Simulation summary

formula	system	method	remark	O-O bond length [Å]	highest harmonic wavenumber of the defect's atoms, with the host held [cm-1]	mean Bader charge of that O [e]
interstitial O in amorphous InGaZnO4	charge 0, as a peroxide ion, with O bonded to Ga at 1.84 Å, In at 2.18 Å, and O bonded to Zn at 1.98 Å, Zn at 2.02 Å	r²SCAN	a learned potential made the glass	1.466	923	-0.70
(O$_2$)_i in amorphous In–Ga–Zn–O (In:Ga:Zn = 3:2:1)	charge -1, as a superoxide ion, with O bonded to In at 2.20 Å, Zn at 2.31 Å, and O bonded to In at 2.41 Å	r²SCAN	a learned potential made the glass	1.331	1142	-0.38
(O$_2$)_i in amorphous In–Ga–Zn–O (In:Ga:Zn = 1:3:2)	charge 0, O$_2$ molecule with spin multiplicity 3, neither oxygen atom bound to a metal	r²SCAN	a learned potential made the glass	1.213	1500	-0.09
O at an interstitial site in amorphous In-Ga-Zn oxide (In:Ga:Zn = 2:1:1 at. ratio)	charge 0, as a peroxide ion, with O bonded to Ga at 2.05 Å, In at 2.49 Å, In at 2.60 Å, and O bonded to In at 2.15 Å, In at 2.21 Å	r²SCAN	a learned potential made the glass	1.501	852	-0.72